First-principles data

- NaTl2 (I4/mmm): r2SCAN formation energy -0.13 eV per atom